Simulation summary

- Mo2O3 (space group R-3c), temperature: 300: r²SCAN+U (remark: without scattering by spins) r2SCAN+U Boltzmann-transport lattice thermal conductivity κ_l along the highest-κ direction at 300 K 41.00 W/(m K), orientation-averaged κ_ph at 300 K with all elements monoisotopic (Boltzmann transport, r2SCAN with a Hubbard U correction) 31.34 W/(m K), r2SCAN+U phonon thermal conductivity in the a direction at 300 K from Boltzmann transport theory 24.39 W/(m K), lattice thermal conductivity along the b axis at 300 K (BTE, r2SCAN+U) 24.39 W/(m K), lattice thermal conductivity along the c axis at 300 K (BTE, r2SCAN+U) 41.00 W/(m K)
- CsNiO2 (space group C2/m), temperature: 300: r²SCAN+U (remark: without scattering by spins) r2SCAN+U Boltzmann-transport lattice thermal conductivity κ_l along the highest-κ direction at 300 K 11.58 W/(m K), orientation-averaged κ_ph at 300 K with all elements monoisotopic (Boltzmann transport, r2SCAN with a Hubbard U correction) 4.72 W/(m K), r2SCAN+U phonon thermal conductivity in the a direction at 300 K from Boltzmann transport theory 1.09 W/(m K), lattice thermal conductivity along the b axis at 300 K (BTE, r2SCAN+U) 0.89 W/(m K), lattice thermal conductivity along the c axis at 300 K (BTE, r2SCAN+U) 11.58 W/(m K)